Calculated properties

[vdW-DF-cx] WTa2S2Te4 in P3m1, No. 156: calculated band gap = 0.00 eV
[PBEsol] AuAlSe2 in R-3m: volume = 22.6 Å³/atom
[r2SCAN] RhCo7 in P-6m2: formation energy = 0.00 eV/atom
[HSE06] Cu2ZnSiS2Se2 in Fmm2, No. 42: formation energy = -0.61 eV/atom
[OFR2] Cu in R-3m: density of states within about 0.2 eV of the Fermi level = 0.305 states/eV per atom, mean Fermi velocity = 10.10 10⁵ m/s
[TASK] InGaAl8As4P6 in Pm, +1.5% biaxial strain in the (001) plane: calculated smallest direct gap = 2.397 eV
[r2SCAN] stannite-type Cu2ZnSiTe4, +0.8% isotropic strain within the (001) plane: calculated smallest direct gap = 0.543 eV; vs experiment: unstrained Cu2ZnSiTe4 (stannite, I-42m): band gap = 1.47 eV (300 K, direct)
[PBEsol] Ru4Ir5 in I4/mmm, No. 139: density of states within about 0.2 eV of the Fermi level = 0.885 states/eV per atom, shear modulus (Hill average) = 250.5 GPa, Young's modulus (Hill average) = 613.3 GPa, elastic constant C11 = 728.5 GPa, elastic constant C12 = 142.9 GPa, elastic constant C13 = 241.6 GPa